When RbCaMn2Br8 in P-3 is calculated with r2SCAN+U+rVV10, the magnetization is 0.27 T and the degree of spin polarisation at the Fermi energy is 100 %.
We ran r²SCAN on BaAg2O2 in #141 and found that its hydrostatic pressure coefficient of the energy gap is 2.7 meV/GPa, its computed bandgap volume deformation potential αV is -0.16 eV, its computed rate of change of the minimum vertical gap with the natural logarithm of volume is -0.16 eV and its bulk modulus (K) is 59.0 GPa.
We ran r²SCAN on ordered Hf0.5Zr0.5Nb in #35 and found that its cell volume per atom is 20.3 Å3/atom.
We ran r²SCAN on Pt4Au in #166 and found that its occupation n_5d per Pt atom is 9.0, its centre of gravity of the occupied Pt 5d states with respect to the Fermi energy is -3.22 eV, its occupation n_5d per Au atom is 9.7 and its centre of gravity of the occupied Au 5d states with respect to the Fermi energy is -4.31 eV.
We ran HSE06 on Mn3RuS6 in R-3 and found that its computed spin-resolved band gap (one channel) is 2.00 eV.
When BaSc2Bi2 in #139 is calculated with r2SCAN+rVV10, the Im ε_inter at ħω = 3 eV is 9.4 and the Im ε_inter at ħω = 5 eV is 9.2.
When Ti3Mn2Ru in #123 is calculated with r²SCAN, the Im ε_inter at ħω = 3 eV is 21 and the Im ε_inter at ħω = 5 eV is 12.
When La2Au6Al in #164 is calculated with r²SCAN, the C11 is 124 GPa, the C12 is 73.9 GPa, the C13 is 92.2 GPa, the C33 is 138 GPa, the C44 is 29.5 GPa and the C14 is 8.3 GPa.
When KAg2IrBr8 in P-1 is calculated with r2SCAN+rVV10, the formation energy per atom is -0.59 eV per atom.
When CsLiTlCl3 in #11 is calculated with r2SCAN+rVV10, the average partial charge on cesium by Bader partitioning is 0.86 e, the average partial charge on lithium by Bader partitioning is 0.90 e, the average partial charge on thallium by Bader partitioning is 0.72 e and the average partial charge on chlorine by Bader partitioning is -0.83 e.
We ran r²SCAN on La2Mg4CoRh in Amm2 and found that its plasma frequency is 2.90 eV, its r.m.s. Fermi speed is 3.56 ×10⁵ m/s, its figure of merit ρ0λ is 22.6 ×10⁻¹⁶ Ω m², its minimum plasma energy ħω_p is 2.36 eV, its maximum Drude plasma frequency is 3.60 eV and its resistivity–mean free path product along the best axis is 15.7 ×10⁻¹⁶ Ω m².
When ScFe2Pt9 in #123 is calculated with r²SCAN, the magnitude of the Fe spin magnetic moment with spin-orbit coupling is 3.61 μB.
When BaGeP2 in #122 is calculated with r2SCAN+rVV10, the Pugh's ratio B/G is 2.00, the longitudinal acoustic velocity is 4.50 km/s, the transverse elastic wave velocity vt is 2.46 km/s, the mean sound velocity vm is 2.75 km/s, the Debye characteristic temperature is 278 K and the minimum phonon thermal conductivity is 0.60 W/m-K.
We ran r2SCAN+rVV10 on ordered Mg0.2Cd0.8S in #160 and found that its in-plane electron effective mass m*ab is 0.19 mₑ and its me* along c is 0.21 mₑ.
When Cu2AuAlSe4 in #121 is calculated with r²SCAN, the average Bader volume per Cu atom is 14.6 Å3, the average Bader volume per Au atom is 25.2 Å3, the average Bader volume per Al atom is 6.5 Å3 and the average Bader volume per Se atom is 29.1 Å3.
When Hf4GaC3 in #194 is calculated with r²SCAN, the C11 is 401 GPa, the C12 is 87.8 GPa, the C13 is 87.3 GPa, the C33 is 333 GPa and the C44 is 138 GPa.